{"compound": "180° polarization domain wall on the (110) plane of orthorhombic Zr₀.₇₅Hf₀.₂₅O₂ (space group No. 29, Pca2_1)", "system": "with the tetragonal pattern reversed and the polar layers in register, cations ordered with one Hf in each 12-atom cell", "method": "r2SCAN+rVV10", "remark": "not checked against measurements", "calculated band gap (of a single domain, on the supercell's k-mesh) [eV]": 4.48, "calculated band gap (with the walls, on the supercell's k-mesh) [eV]": 4.49, "valence band edge relative to the single-domain value [eV]": -0.02, "conduction band offset relative to a single domain [eV]": -0.02}
{"compound": "reaction Ru(Me-amd)(CO)2* → Ru(CO)2* + Me-amd* on Ru(10-11)", "system": "Me-amd: N,N'-dimethylacetamidinate", "method": "harmonic transition-state theory on optB88-vdW//rev-vdW-DF2", "remark": "the same calculation in rev-vdW-DF2 missed its lab check on barriers", "200 °C forward rate constant, log10(k/s⁻¹)": 7.2, "300 °C forward rate constant, log10(k/s⁻¹)": 8.2, "400 °C forward rate constant, log10(k/s⁻¹)": 8.9, "log10 of the reverse reaction rate per site in s⁻¹ at unit coverages and 300 °C": 5.3}
{"compound": "bixbyite yttrium oxide", "system": "Cl on the O site, charge-state-specific ground-state geometry", "method": "DD-r2SCAN", "remark": "not checked against measurements", "(0/+) level relative to the valence band maximum [eV]": 5.64, "pressure derivative of the (+1/0) level position above the valence-band maximum [meV/GPa]": 14, "rate of change with pressure of EC − ET for the (+1/0) level [meV/GPa]": 15}
{"compound": "dehydrated amorphous SiO₂ with strained, exposed Si sites and 1.4 free OH/nm²", "system": "N atom (bonded to 2 C and Si) of intact adsorbed SiMe2(NMe2)2, at a coverage of 0.69/nm²", "method": "r2SCAN+rVV10", "remark": "one small patch, and a learned potential made the glass; the surface is metastable, as it has a lower form", "d(N–C) [Å]": 1.45, "d(N–Si) [Å]": 1.71, "height relative to the topmost heavy atom of the surface before adsorption [Å]": 2.4}